Simulation summary

compound  space group  case  method  remark  substitution energy E_sub [eV]
Mo6PtAl  Pm-3  In substituting for Al, 1 in 4  DFT (PBEsol)  -  1.6
InGaAl2P4  Pm  Pb substituting for In, 1 in 4  PET-OMat-S+D3(BJ) (machine-learned potential)  -  1.3
ordered Sn0.125Si0.875  P3m1  As substituting for Sn, 1 in 4  DFT-LDA  doubtful: it includes the strain energy of another functional's geometry  -0.2
Sc4InN5  C2/m  C substituting for N (next to 2 In and 4 Sc), 1 in 15  SevenNet-0 (machine-learned potential)  -  2.7
ordered HfSn0.5Si0.5O4  I-4m2  Ta substituting for Hf (4-fold site), 1 in 4  DFT (PBE)  doubtful: it includes the strain energy of another functional's geometry  3.6
HfSnO4  P-4m2  vanadium substituting for Sn, 1 in 4  DFT (r2SCAN)  doubtful  -1.9
Ti2HfCN2  P3m1  W substituting for Hf, 1 in 4  DFT (PBE)  -  2.5
ordered Sc0.875In0.125N  C2/m  Hf substituting for Sc (site 4 of 4), 1 in 21  DFT (PBEsol)  doubtful: it includes the strain energy of another functional's geometry  -0.5
A15 Nb3Ga  Pm-3n  Si substituting for Ga, 1 in 8  DFT (PBE)  -  -0.7
HfSnGe2O8  I-4  Sb substituting for Ge (site 1 of 2), 1 in 8  MACE-MPA-0 (machine-learned potential)  -  0.4
ordered Sn0.0625Ge0.8125Si0.125  P3m1  Bi substituting for Ge (site 8 of 13), 1 in 39  DFT (PBE)  doubtful  1.2
Mo3B  Cmcm  N substituting for B, 1 in 6  DFT (r2SCAN)  -  1.2
PbSi5Ge6  P3m1  Sb substituting for Ge (site 2 of 6), 1 in 18  PET-OMat-S (machine-learned potential)  -  0.7
ScGeSbTe4  R3m  Mg substituting for Sb, 1 in 4  MACE-MPA-0 (machine-learned potential)  doubtful: it includes the strain energy of another functional's geometry  -1.7
CuPt-ordered InAs0.5Sb0.5  R3m  Zn substituting for In (next to 3 As and 1 Sb), 1 in 14  DFT (PBEsol)  -  0.4
In3GaAs3Bi  Amm2  Se substituting for As (next to 2 Ga and 2 In), 1 in 12  DFT (PBE)  doubtful: it includes the strain energy of another functional's geometry  -0.3